First-principles data

* F-terminated Si(100)-(2×1), one F per dimer atom, etch step (*Ge)2SiF2 → the surface without it + SiF2(g) (SiF2 leaving; once the site has reacted with 1 F2; Ge in place of three of the site's Si neighbours), 1.18 nm² surface cell: HSE06-D3(BJ)//r2SCAN+rVV10 with a ωB97M-V cluster correction (remark: not checked against measurements) surface reaction energy before product desorption 2.41 eV
* β-SiC, interstitial Cl atom, in the q = +1 charge state: hybrid DFT (HSE06) (remark: from a small supercell, whose images affect the defect strongly) d(Cl–Si) for the 2nd–3rd nearest Si atoms 2.38 Å, radial force constant kr between Cl and each of the 2nd to 3rd closest neighbouring Si atoms 5.7 eV/Å²
* amorphous InGaZnO₄, In atom (bonded to 6 O at 2.07 to 2.33 Å), undefected host, quenched structure no. 1: r2SCAN with semicore states (remark: such values missed their lab check, which had only other elements; a learned potential made the glass) ¹¹⁵In nuclear quadrupole coupling constant (C_Q) 306 MHz
* BN (F-43m), Ta on B's site, neutral, 2 unpaired electrons, 1e20 defects/cm³: HSE06 (partly with r2SCAN force constants) + T-matrix and Boltzmann transport (remark: the same calculation in r2SCAN missed its lab check; leaves out scattering by the defect's spin or reorientation; the force constants are rough) average phonon-defect scattering rate at 3 THz 61 ns⁻¹, average phonon-defect scattering rate at 4 THz 19 ns⁻¹, average phonon-defect scattering rate at 6 THz 22 ns⁻¹, average phonon-defect scattering rate at 8 THz 39 ns⁻¹, average phonon-defect scattering rate at 12 THz 100 ns⁻¹, average phonon-defect scattering rate at 16 THz 130 ns⁻¹
* the aqueous cleavage of the Si-H bond of Si-H on the dimer of a nine-atom cage cut from Si(100) and capped with H (a cluster model of silicon) by HF, 3 further explicit waters, etchant at 1 mol/L, direct path with no adduct: ωB97M-V/C-PCM//B3LYP-D4 (remark: this method missed its lab check) Gibbs energy of activation at 25 °C taken as the largest increase from the reactants or any preceding minimum 130.4 kJ/mol, decadic logarithm of the Eyring–Polanyi rate per bond in s⁻¹ at 25 °C with etchant at 1 mol dm⁻³ -10.0
* the gas-phase dissociation AsHF2 → AsHF + F: PBE0-D3(BJ)//ωB97X-D3(BJ) (remark: not checked against measurements) dissociation energy at 0 K 4.49 eV
* reaction acac* → CH3C(CH)O* + CH3CO* on Cu(111), acac: acetylacetonate: rev-vdW-DF2 (remark: not checked against measurements) ΔE_rxn (species adsorbed separately) 1.10 eV
* atomic O on the Si-terminated tetragonal WSi2(112) surface, 1.2 O/nm², most stable site: BEEF-vdW on rescaled rev-vdW-DF2 geometries (remark: the same calculation in rev-vdW-DF2 missed its lab check on pure metals) ΔE_ads for H₂O(g) + * → O* + H₂(g) (negative if exothermic) -0.95 eV